Calculations on the gas-phase reaction e + ZrCl₃(NSi₂H₆) → ZrCl₃ + NSi₂H₆⁺ + 2e with rearrangement of the cation with PBE0-D3(BJ)//ωB97X-D3(BJ) (remark: not checked against measurements) yield a minimum energy thermochemically required for the reaction at 0 K of 10.40 eV.

Calculations on O_{Ge} in α-germanium (charge -2, O relaxed off the site, like an interstitial beside a vacancy, no free-carrier scattering, 1e20 defects/cm³) with HSE06 (partly with r2SCAN force constants) + T-matrix and Boltzmann transport (remark: the same calculation in r2SCAN missed its lab check on dopants that give free carriers; rough, as its electronic state depends on the k-points; rough, as an atom is too loosely held to be harmonic; rough, as it relaxed to another structure than r2SCAN's; that move may be an artifact of one k-point) yield a mean defect scattering rate of 0.5 THz phonons of 0.24 ns⁻¹, a mean defect scattering rate of 1 THz phonons of 5.5 ns⁻¹, a mean defect scattering rate of 1.5 THz phonons of 150 ns⁻¹, a mean defect scattering rate of 2 THz phonons of 120 ns⁻¹, a mean defect scattering rate of 3 THz phonons of 100 ns⁻¹ and a mean defect scattering rate of 4 THz phonons of 92 ns⁻¹.

With LAK on r2SCAN geometries, we obtain for an O atom (bonded to 3 Ga; 2.89 Å from the defect) at an O vacancy holding one H (charge -1; as H on metal; the missing O was bonded to 2 In and 1 Ga; nearest metals Zn at 1.5 Å, In at 1.9 Å, Zn at 2.1 Å, Zn at 2.6 Å and Ga at 3.0 Å) in amorphous InGaZnO4 (cooled at 270 K/ps) (remark: such values missed their lab check; a learned potential made the glass; metals trap two of the electrons, and in HSE06 such forms are almost never as stable as charge +1; includes a lasting rearrangement of the glass; the sign means little, as η is near 1) an electric quadrupole coupling constant C_Q of the O-17 nucleus of -3.80 MHz.

With RPBE//rev-vdW-DF2, we obtain for adsorbed CH₃O on the (0001) surface of cobalt (0.85 nm² cell) (remark: not checked against measurements) a coverage-dependent average formation energy per adsorbate, θ = 8.2 nm⁻², relative to CH₄, H₂O and H₂ in the gas phase of 1.56 eV, a coverage-dependent average formation energy per adsorbate, θ = 9.4 nm⁻², relative to CH₄, H₂O and H₂ in the gas phase of 1.76 eV and a coverage-dependent average formation energy per adsorbate, θ = 10.6 nm⁻², relative to CH₄, H₂O and H₂ in the gas phase of 2.03 eV.

With B2GP-PLYP-D3(BJ)//ωB97X-D3(BJ), we obtain for the gas-phase dissociative electron attachment e⁻ + Mg(NEt2)(OH) → Mg(OH) + NEt2⁻ (remark: not checked against measurements) a minimum energy thermochemically required for the reaction at 0 K of 2.32 eV.

With ωB97X-D3(BJ), we obtain for gaseous InCl(NEtMe) (name: chloro(ethylmethylamido)indium) a Hirshfeld charge q(In) of 0.25 e, a Hirshfeld charge q(Cl) of -0.40 e, a net charge on the NEtMe moiety from Hirshfeld population analysis of 0.15 e, a Hirshfeld atomic spin population of indium of 0.01, a Hirshfeld atomic spin population of chlorine of 0.02 and a spin population on the NMeEt fragment from Hirshfeld analysis of 0.97.

Calculations on gaseous AlH3(thf) (name: trihydrido(tetrahydrofuran)aluminium) with B2GP-PLYP-D3(BJ)//ωB97X-D3(BJ) (remark: not checked against measurements; the ion is at best metastable) yield a vertical detachment energy of the anion (weakly bound fragments) of 1.19 eV.

With PBEsol ΔSCF on r2SCAN+rVV10 geometries, we obtain for an N atom (in C10H24N3W; bonded to 2 C and W) of the adsorbed product of the step N-H* + W(NtBu)2(NMe2)2 → N-W(NtBu)2(NMe2)* + HNMe2 on β-Si₃N₄(0001) (6.0 NH₂/nm², 6.0 NH/nm²) (coverage 0.67 per nm²) (remark: its lab check passed, but had no case like this; the product may have lower forms) a N 1s core-electron binding energy (CEBE) from the adsorbate-free substrate's vacuum level on a scale anchored to one measured line of 402.71 eV and a N 1s core-level shift with respect to the substrate line of 2.16 eV.

Calculations on rock salt GaN with Sc on 41.7% of the cation sites (stress-free, one quasi-random Ga28Sc20N48 cell) with DFT-PBEsol (remark: the same calculation in r2SCAN+rVV10 missed its lab check) yield a ΔE vs. wurtzite (B4) of 179.4 meV per formula unit.

With r2SCAN-D4//ωB97X-D3(BJ), we obtain for electron-impact ion-pair formation from gas-phase BH₂I giving BHI⁺ and H⁻ (remark: not checked against measurements) a minimum energy thermochemically required for the reaction at 0 K of 10.99 eV.

With LDA on r2SCAN+rVV10 geometries, we obtain for Ta in place of Hf paired with N in place of O at the 180° domain wall on (010) in polar orthorhombic (Pca21) HfO2 (with the tetragonal pattern reversed and the polar layers in register, which is locally Pbca, charge 0, defect at (0, 0, 0) and (0.25, -0.25, 0.25) of the non-polar parent's cell, 3-fold O site, one defect per 53 Å² of wall, wall moving with oxygen crossing the cation plane) (remark: not checked against measurements) a ΔE‡ of the domain-wall step through the defect, easier direction of 0.851 eV, an activation energy of the single wall step that crosses the defect, taken in the harder direction of 0.945 eV, an overall migration barrier of the domain wall past the defect in the easier direction of 0.918 eV, an overall migration barrier of the domain wall past the defect in the harder direction of 0.945 eV and an Eb of the pristine domain wall (same wall area) of 0.840 eV.

With LAK on r2SCAN geometries, we obtain for an O atom (bonded to 3 In and 1 Ga; 2.89 Å from the defect) at an O vacancy holding one H (charge +1; as H on metal; the missing O was bonded to 1 In and 2 Ga; nearest metals Ga at 2.1 Å, Ga at 2.5 Å, In at 3.1 Å, Ga at 3.2 Å and Ga at 3.6 Å) in amorphous In-Ga oxide (In:Ga = 2:1) (remark: such values missed their lab check; a learned potential made the glass) an electric quadrupole coupling constant C_Q of the O-17 nucleus of 3.24 MHz.